Within HSE06 on r2SCAN geometries, an In atom (bonded to 5 O; 3.75 Å from the defect) at an O vacancy (charge 0; the missing O was bonded to 2 Ga and 1 Zn; nearest metals Ga at 2.1 Å, Ga at 2.4 Å, Zn at 2.6 Å, In at 3.6 Å and In at 3.6 Å) in InGaZnO4 (amorphous, low density, 4.75 g/cm³) (remark: such values missed their lab check, which had only other elements; a learned potential made the glass) is found to have an indium-115 quadrupolar coupling C_Q of 298 MHz.